DFT results

When cubic Ir$_{6}$TiScB in No. 216 is calculated with DFT (PBE), the enthalpy of formation is -0.74 eV/atom.
When orthorhombic Al$_{5}$Ni$_{3}$CoRu in No. 38 is calculated with PET-OMat-S (machine-learned potential), the enthalpy of formation is -0.65 eV/atom.
When monoclinic AlCuSi$_{2}$O$_{6}$ in No. 15 is calculated with DFT (PBEsol), the enthalpy of formation is -2.51 eV/atom.
When C14 Cr$_{2}$Ti is calculated with DFT (PBEsol), the enthalpy of formation is -0.10 eV/atom.